We ran PET-OMat-S (machine-learned potential) on V2CuGa (P4/mmm, #123) and found that its lowest zone-center optical phonon frequency (negative if imaginary) is 172.3 1/cm. We ran PBEsol on Sr6Ag3AlSn2 (C2) (+1% uniaxial strain along [001]) and found that its lowest zone-center optical phonon frequency (negative if imaginary) is 26.50 1/cm. When Ta3Ru4Cu (Pmmm, #47) (under uniaxial strain of +3% in the [001] direction) is calculated with PBEsol, the theoretical band gap is 0.0 eV. We ran r²SCAN on ZrTi3Si4 (Cm, #8) (under uniaxial strain of -2% in the [100] direction) and found that its atomic volume is 15 Å^3/atom. When HfZrMoRh (P4mm, #99) (pressure: 3 GPa) is calculated with HSE06, the mean density of states in a window of roughly ±0.2 eV centred on E_F is 0.611 states/eV per atom and the avg. Fermi velocity v_F is 4.310 10⁵ m/s. We ran MS0 on Mg2Pb2SnS5 (R3m, #160) (under uniaxial strain of +1.2% in the [0001] direction) and found that its theoretical minimum direct band gap is 1.210 eV. We ran HSE06 on Mg2SeTe (P4/mmm, #123) and found that its theoretical band gap is 1.4 eV. When wolframite-type GaTaO4 (+2.4% biaxial strain parallel to (001), zero out-of-plane strain) is calculated with G0W0+BSE (remark: doubtful: the k-points may have missed a band edge, or a crossing of bands), the ground-state direct-exciton binding energy is 0.551 eV.